Q: What does DFT (r2SCAN) give for Ni on Y's site in cubic Y2O3 [Ia-3] (on the Y site with 6 O neighbours at a mean 2.28 Å, net spin 1 μB at charge -2 and 0 μB at charge -3, in a metastable form at charge -3) (remark: it has rearranged away from the named sites; a lower electronic state was found; the host also self-traps holes; such barriers missed their lab check, and real ones can be far lower)?
A: The Marcus-theory energy barrier to hole capture, initial charge -3 is 1.85 eV.